Simulation summary

MoCl5 adsorbed on amorphous SiO2 with 4.1 Si-CH3 per nm², coverage 0.69 per nm², intact / r²SCAN+rVV10 (remark: one small patch, and a learned potential made the glass) / shortest non-bonded adsorbate Mo to surface O distance 3.25 Å / largest Δd(Mo-Cl) on adsorption 0.086 Å